Simulation summary

* YScN2, (110) film, about 10 Å thick ({100} on the underlying cubic axes), with In for the outermost Y: GGA-PBEsol electron affinity 3.9 eV
* pyrite-type NiS2 (Pa-3), (001) surface, 11.0 Å film: DFT-LDA near-Fermi-level density of states (DOS, window half-width ≈ 0.2 eV) 0.670 states/eV per atom
* In2AlAs3 (I-4m2), (100) surface, 6.4 Å film: RPBE+D3 (remark: doubtful: it includes the strain energy of another functional's geometry) surface energy σ 0.7 J/m2
* Sc4In2YGaN8 (#71): PET-OMAD-S+D3(BJ) (machine-learned potential) bulk elastic modulus 196 GPa
* (010)-oriented FeNiB2 surface (#26), slab thickness = 3.9 Å: GGA-PBEsol (remark: doubtful) work function 5.4 eV
* Bi3SbSe3Te3 (#6), atomically thin sheet, number of layers: 1: PBE0@PBE computed E_g 2.0 eV
* Ge3Si3N8 (#5), neutral Ge vacancy defect (site 2 of 2), supercell of 28 atoms: GGA-PBEsol average outward movement of the atoms coordinating the defect site 0.069 Å, largest host-atom relaxation distance 0.154 Å
* W2SSe2Te (#156), As on the Se site (site 1 of 2), 1-in-8 replacement: DFT-LDA computed widest gap in the density of states around E_F 0.261 eV, computed E_gap (HOMO-LUMO) 0.000 eV
* half-Heusler NiMnSb (F-43m): DFT-LDA net spin moment 1.3 μB per atom [expt.: saturation moment per atom 1.34 μB (C1b)]
* ScTaFeCo (#99): DFT-LDA net spin moment 0.2 μB per atom
* (11-20)-oriented HfMoN2 surface (#187), slab thickness = 8.8 Å: GGA-PBEsol near-Fermi-level density of states (DOS, window half-width ≈ 0.2 eV) 0.449 states/eV per atom
* Cd2MgZn7Te10 (#6): GGA-PBEsol density ρ 5.547 g/cm^3, avg. NN distance r_NN 2.648 Å, lattice parameter a 7.572 Å, b-axis lattice constant 4.378 Å, unit-cell parameter c 18.08 Å, β (conventional cell) 98.02 °
* Bi3SbTe6 (#8): PET-MAD-S 1.6+D3(BJ) (machine-learned potential) average volume per atom 34 Å³/atom
* Sc5InN6 (#12): WC effective mass of electrons 0.27 m0
* Be2Cd2HgTe5 (#8), Sb on the Te site (next to 1 Cd and 3 Hg), 1-in-15 replacement: GGA-PBEsol (remark: doubtful: the moment doesn't fit the electron count, so bands are partly filled on this k-mesh) total magnetization of the cell 0.556 Bohr magnetons, maximum spin magnetic moment on a single atom 0.067 Bohr magnetons
* TiSnO4 (#14): MACE-MPA-0 (machine-learned potential) average volume per atom 11 Å³/atom